{"formula": "Sr5Si4", "sg": "C2/m", "xc": "r2SCAN meta-GGA", "lattice constant a [Å]": 11.31, "lattice constant b [Å]": 4.847, "lattice constant c [Å]": 10.44, "density [g/cm³]": 3.442, "mean distance to the nearest neighbour [Å]": 2.912, "β of the conventional cell [°]": 111.8}
{"formula": "Pd₄BiSe", "sg": "C2/m, #12", "xc": "r2SCAN meta-GGA", "lattice constant a [Å]": 7.391, "lattice constant b [Å]": 16.07, "lattice constant c [Å]": 4.620}
{"formula": "La₂W₂O₉", "sg": "P1̄, #2", "case": "Ba replacing W (BaW) (5-fold site), 1 out of 4", "xc": "r2SCAN meta-GGA", "lattice constant a [Å]": 7.452, "lattice constant b [Å]": 7.820, "lattice constant c [Å]": 7.174, "mean distance from the doped site to its 5 nearest neighbours [Å]": 2.585, "change in volume per atom [%]": 10.10}
{"formula": "RuPtP", "sg": "F4̄3m, #216", "xc": "r2SCAN meta-GGA", "lattice constant a [Å]": 5.571, "density [g/cm³]": 12.57, "mean distance to the nearest neighbour [Å]": 2.412, "shortest distance between two atoms [Å]": 2.412}
{"formula": "FeN₂", "sg": "Pnnm, #58", "xc": "r2SCAN meta-GGA", "lattice constant a [Å]": 3.814, "lattice constant b [Å]": 4.601, "lattice constant c [Å]": 2.571}
{"formula": "GaAl₃Sb₄", "sg": "Amm2, #38", "xc": "r2SCAN meta-GGA", "lattice constant a [Å]": 4.368, "lattice constant b [Å]": 8.728, "lattice constant c [Å]": 12.34}
{"formula": "Sn₂Ge₆SeTe₇", "sg": "P1, #1", "case": "As replacing Te (AsTe) (site 3 of 7), 1 out of 14", "xc": "DFT (PBEsol)", "lattice constant a [Å]": 4.152, "lattice constant b [Å]": 7.423, "lattice constant c [Å]": 13.86, "mean distance from the doped site to its 6 nearest neighbours [Å]": 2.836, "change in volume per atom [%]": -2.410}
{"formula": "Ti₅Si", "sg": "Cmmm, #65", "case": "Mo replacing Ti (MoTi) (site 1 of 3), 1 out of 30", "xc": "r2SCAN meta-GGA", "lattice constant a [Å]": 3.981, "lattice constant b [Å]": 12.07, "lattice constant c [Å]": 4.000, "mean distance from the doped site to its 12 nearest neighbours [Å]": 2.784, "change in volume per atom [%]": -0.583}
{"formula": "MgRhPtAl", "sg": "F4̄3m, #216", "case": "Cu replacing Rh (CuRh), 1 out of 8", "xc": "r2SCAN meta-GGA", "lattice constant a [Å]": 6.102, "mean distance from the doped site to its 8 nearest neighbours [Å]": 2.640, "change in volume per atom [%]": 0.198}
{"formula": "Nb₄AlC₃ MAX phase", "case": "P replacing C (PC) (site 1 of 2), 4.17% P doping", "xc": "r2SCAN meta-GGA", "lattice constant a [Å]": 3.160, "lattice constant c [Å]": 24.33, "mean distance from the doped site to its 6 nearest neighbours [Å]": 2.410, "change in volume per atom [%]": 1.361}
{"formula": "wurtzite ZnS", "case": "Na replacing Zn (NaZn), 1 out of 18", "xc": "r2SCAN meta-GGA", "lattice constant a [Å]": 3.825, "lattice constant c [Å]": 6.283, "mean distance from the doped site to its 4 nearest neighbours [Å]": 2.574, "change in volume per atom [%]": 1.615}
{"formula": "Mg₃Sc₄Se₈", "sg": "C2/m, #12", "case": "Co replacing Mg (CoMg) (site 1 of 2), 1 out of 6", "xc": "DFT (PBEsol)", "lattice constant a [Å]": 10.83, "lattice constant b [Å]": 10.76, "lattice constant c [Å]": 7.620, "mean distance from the doped site to its 6 nearest neighbours [Å]": 2.449, "change in volume per atom [%]": 0.946}
{"formula": "Al₆N₅P", "sg": "P31m, #157", "xc": "r2SCAN meta-GGA", "lattice constant a [Å]": 5.601, "lattice constant c [Å]": 5.164}
{"formula": "Ru₃Co₂", "sg": "P3̄m1, #164", "xc": "DFT (PBEsol)", "lattice constant a [Å]": 2.633, "lattice constant c [Å]": 20.36, "density [g/cm³]": 11.44, "mean distance to the nearest neighbour [Å]": 2.520, "shortest distance between two atoms [Å]": 2.425}
{"formula": "TiCoSi", "sg": "P6̄2m, #189", "case": "Au replacing Si (AuSi) (next to 6 Co and 3 Ti), 1 out of 9", "xc": "DFT (PBEsol)", "lattice constant a [Å]": 5.942, "lattice constant c [Å]": 3.778, "mean distance from the doped site to its 9 nearest neighbours [Å]": 2.531, "change in volume per atom [%]": 2.161}
{"formula": "powellite (CaMoO₄)", "xc": "r2SCAN meta-GGA", "lattice constant a [Å]": 5.236, "lattice constant c [Å]": 11.39, "observed": "a = 5.226, c = 11.43 Å (scheelite, 298 K, X-ray diffraction)"}
{"formula": "NiS₂", "case": "(100)-cut slab, film thickness ~9 Å", "xc": "DFT (PBEsol)", "lattice constant a [Å]": 3.477, "lattice constant b [Å]": 5.496, "mean distance to the nearest neighbour [Å]": 2.125, "height between the outermost atoms [Å]": 8.345}
{"formula": "M-type GdTaO₄", "sg": "C2/c, #15", "case": "Zr replacing Gd (ZrGd), 1 out of 4", "xc": "DFT (PBEsol)", "lattice constant a [Å]": 6.889, "lattice constant b [Å]": 10.88, "lattice constant c [Å]": 5.046, "mean distance from the doped site to its 8 nearest neighbours [Å]": 2.247, "change in volume per atom [%]": -2.957}
{"formula": "NbSiSe", "sg": "P4/nmm, #129", "case": "Zn replacing Si (ZnSi), 1 out of 8", "xc": "r2SCAN+D3(BJ)", "lattice constant a [Å]": 3.419, "lattice constant c [Å]": 9.289, "mean distance from the doped site to its 8 nearest neighbours [Å]": 2.541, "change in volume per atom [%]": -0.663}
{"formula": "orthorhombic Cd₂SnO₄", "case": "Pb replacing Cd (PbCd), 1 out of 8", "xc": "r2SCAN meta-GGA", "lattice constant a [Å]": 5.644, "lattice constant b [Å]": 10.03, "lattice constant c [Å]": 3.219, "mean distance from the doped site to its 6 nearest neighbours [Å]": 2.477, "change in volume per atom [%]": 2.582}
{"formula": "Rb₂PdCl₄F₂", "sg": "C2/m, #12", "case": "Ba replacing Rb (BaRb), 1 out of 8", "xc": "r2SCAN meta-GGA", "lattice constant a [Å]": 11.67, "lattice constant b [Å]": 6.770, "lattice constant c [Å]": 6.915, "mean distance from the doped site to its nearest neighbour [Å]": 2.680, "change in volume per atom [%]": -2.131}
{"formula": "Co₂Ag₃Al₂", "sg": "P1̄, #2", "xc": "r2SCAN meta-GGA", "lattice constant a [Å]": 2.845, "lattice constant b [Å]": 4.695, "lattice constant c [Å]": 7.842, "density [g/cm³]": 8.241, "mean distance to the nearest neighbour [Å]": 2.515, "mean distance from Ag to its 12 nearest neighbours [Å]": 2.820}
{"formula": "CdHg2S3", "sg": "Cmc21", "case": "Cu substituting for Hg, 1 in 12", "xc": "r2SCAN meta-GGA", "lattice constant a [Å]": 12.42, "lattice constant b [Å]": 7.174, "lattice constant c [Å]": 6.793, "mean distance from the doped site to its 4 nearest neighbours [Å]": 2.308, "change in volume per atom [%]": -2.335}
{"formula": "Sr₂Cu₃Ga₄Ge", "sg": "P4̄m2, #115", "case": "Si replacing Ga (SiGa) (site 1 of 3), 25% Si doping", "xc": "r2SCAN meta-GGA", "lattice constant a [Å]": 4.185, "lattice constant c [Å]": 10.67, "mean distance from the doped site to its 4 nearest neighbours [Å]": 2.466, "change in volume per atom [%]": -2.242}
{"formula": "L12 Pt3In", "sg": "Pm-3m", "case": "Mg substituting for In, 1 in 8", "xc": "r2SCAN meta-GGA", "lattice constant a [Å]": 4.004, "mean distance from the doped site to its 12 nearest neighbours [Å]": 2.805, "change in volume per atom [%]": -0.743}
{"formula": "CrGeO4", "sg": "I41md", "xc": "r2SCAN meta-GGA", "lattice constant a [Å]": 6.210, "lattice constant c [Å]": 5.827, "density [g/cm³]": 5.575, "mean distance to the nearest neighbour [Å]": 1.876, "mean distance from Cr to its 6 nearest neighbours [Å]": 1.905}
{"formula": "KTlS", "sg": "P2₁/m, #11", "xc": "HSE06 hybrid DFT", "lattice constant a [Å]": 6.168, "lattice constant b [Å]": 4.572, "lattice constant c [Å]": 7.559, "density [g/cm³]": 4.697, "mean distance to the nearest neighbour [Å]": 2.914, "β of the conventional cell [°]": 113.9}
{"formula": "TiCo3Al2", "sg": "P4/mmm", "xc": "DFT (PBEsol)", "lattice constant a [Å]": 2.902, "lattice constant c [Å]": 8.427, "density [g/cm³]": 6.519, "mean distance to the nearest neighbour [Å]": 2.476, "shortest distance between two atoms [Å]": 2.468}
{"formula": "TaNbW₆", "sg": "Cmmm, #65", "xc": "r2SCAN meta-GGA", "lattice constant a [Å]": 6.392, "lattice constant b [Å]": 9.034, "lattice constant c [Å]": 4.522}
{"formula": "CuHg₂AlSe₄", "sg": "I4̄, #82", "case": "In replacing Al (InAl), 1 out of 4", "xc": "r2SCAN meta-GGA", "lattice constant a [Å]": 5.943, "lattice constant c [Å]": 11.62, "mean distance from the doped site to its 4 nearest neighbours [Å]": 2.600, "change in volume per atom [%]": 1.715}
{"formula": "RhPtNiAl₃", "sg": "P4mm, #99", "case": "Fe replacing Al (FeAl) (14-fold site), 16.7% Fe doping", "xc": "DFT (PBEsol)", "lattice constant a [Å]": 2.918, "lattice constant c [Å]": 9.159, "mean distance from the doped site to its 14 nearest neighbours [Å]": 2.692, "change in volume per atom [%]": -0.604}
{"formula": "Ti₅Pd", "sg": "P4/mmm, #123", "xc": "r2SCAN meta-GGA", "lattice constant a [Å]": 2.918, "lattice constant c [Å]": 11.77}